interstitial H in amorphous In-Hf oxide (In:Hf = 5:1), 155-atom sample no. 5 by HISS (remark: a learned potential made the glass; the activation energy is too high, to judge by measurements on In-Ga-Zn oxides) -> percolation threshold energy for long-range hopping above the most stable site, charge state +1 1.27 eV
a-SnO2:H_i, sample #6, 156 atoms by r²SCAN (remark: a learned potential made the glass; the activation energy is too high, to judge by measurements on In-Ga-Zn oxides) -> percolation threshold energy for long-range hopping above the most stable site, charge state +1 1.38 eV
interstitial H in amorphous In-Sn-Zn oxide (In:Sn:Zn = 1:1:1), 150-atom sample no. 3 by r²SCAN (remark: a learned potential made the glass; the activation energy is too high, to judge by measurements on In-Ga-Zn oxides) -> percolation threshold energy for long-range hopping above the most stable site, charge state +1 1.04 eV
H_i defect in amorphous In-Si oxide, cation ratio In:Si = 5:1, sample #2, 155 atoms by HSE06 (relaxed in HSE06) (remark: a learned potential made the glass; the activation energy is too high, to judge by measurements on In-Ga-Zn oxides) -> percolation threshold energy for long-range hopping above the most stable site, charge state +1 1.31 eV
interstitial H in amorphous In-Zn oxide (In:Zn = 1:2), 156-atom sample no. 3 by r²SCAN (remark: a learned potential made the glass; the activation energy is too high, to judge by measurements) -> percolation threshold energy for long-range hopping above the most stable site, charge state +1 1.29 eV
interstitial H in amorphous In-Sn oxide (In:Sn = 5:1), 155-atom sample no. 1 by HSE06 (relaxed in HSE06) (remark: a learned potential made the glass; the activation energy is too high, to judge by measurements on In-Ga-Zn oxides) -> percolation threshold energy for long-range hopping above the most stable site, charge state +1 1.40 eV
interstitial H in amorphous InGaZnO4 of low density (5.24 g/cm³), 168-atom sample no. 8 by DD-PBE0 (remark: a learned potential made the glass; the activation energy is too high, to judge by measurements) -> percolation threshold energy for long-range hopping above the most stable site, charge state +1 1.46 eV
H_i defect in amorphous In-Mg oxide, cation ratio In:Mg = 5:1, sample #1, 145 atoms by HSE (remark: a learned potential made the glass; the activation energy is too high, to judge by measurements on In-Ga-Zn oxides) -> percolation threshold energy for long-range hopping above the most stable site, charge state +1 1.32 eV
interstitial hydrogen in amorphous indium tungsten zinc oxide (In:W:Zn = 3:1:2), sample #2, 155 atoms by HSE06 (relaxed in HSE06) (remark: a learned potential made the glass; the activation energy is too high, to judge by measurements on In-Ga-Zn oxides) -> percolation threshold energy for long-range hopping above the most stable site, charge state +1 1.16 eV
H_i defect in amorphous Sn-Zn oxide, cation ratio Sn:Zn = 1:2, sample-averaged value by HSE (remark: a learned potential made the glass; the activation energy is too high, to judge by measurements on In-Ga-Zn oxides) -> percolation threshold energy for long-range hopping above the most stable site, charge state +1 1.25 eV
interstitial hydrogen in amorphous indium hafnium zinc oxide (In:Hf:Zn = 3:1:2), sample #4, 145 atoms by r²SCAN (remark: a learned potential made the glass; the activation energy is too high, to judge by measurements on In-Ga-Zn oxides) -> percolation threshold energy for long-range hopping above the most stable site, charge state +1 1.31 eV
interstitial H in amorphous In-Ga-Mg oxide (In:Ga:Mg = 1:1:1), 154-atom sample no. 2 by HSE06 (relaxed in HSE06) (remark: a learned potential made the glass; the activation energy is too high, to judge by measurements on In-Ga-Zn oxides) -> percolation threshold energy for long-range hopping above the most stable site, charge state +1 1.09 eV